DFT results

| Formula | Space group | Case | Functional | Remark | Result |
|---|---|---|---|---|---|
| monoclinic ZrO2 | P21/c | Er on Zr's site | r²SCAN with HSE06 band edges | the host's gap may be too narrow; the carriers probably lie mostly on the host's atoms; this method missed its lab check; 4f levels left out | (-1/+1) level relative to the valence band maximum 0.78 eV; (-1/+1) level's depth below the conduction band minimum 4.42 eV |
| HfZrO4 | Pc | vacancy of O next to a vacancy of O, on the O site with 2 Hf + 1 Zr neighbours at a mean 2.11 Å and the O site with 2 Hf + 2 Zr neighbours at a mean 2.19 Å, net spin 0 μB at charge +2 and 1 μB at charge +1 | DD-r²SCAN | - | (+1/+2) level relative to the valence band maximum 4.18 eV; (+1/+2) level's depth below the conduction band minimum 2.15 eV |
| 4H-silicon carbide | - | boron-magnesium pair (BC–MgSi), on the hexagonal site of Si and the quasi-cubic site of C, net spin 1 μB at charge 0 and 0 μB at charge -1 | HISS | one charge is never the lowest (negative U); this method missed its lab check | (-1/0) level relative to the valence band maximum 0.87 eV; (-1/0) level's depth below the conduction band minimum 2.81 eV |